DFT results

formula	symmetry	functional	density [g/cm³]	energy above competing phases [meV/atom]	cohesive energy [eV/atom]	measured
Mn2Ga2S5	P-3m1	r²SCAN	3.72	25	3.93	density = 3.73 g/cm³ (trigonal)
gamma-GeSe	P6$_3$mc	r2SCAN+rVV10	5.31	-17	3.62	GeSe (Pnma): cohesive energy = 642 kJ/mol (heats of formation); GeSe (orthorhombic, Pnma): density = 5.52 g/cm³